First-principles data

* orthorhombic HfZrO₄ (hafnium zirconate) (space group Pmmn, no. 59), (100)-oriented surface, slab thickness = 3.6 Å: MACE-MPA-0 (machine-learned potential) surface energy 0.82 J/m2
* L12 TiZn3 (space group Pm-3m), (111) surface, 17.8 Å film: WC theoretical band gap 0.00 eV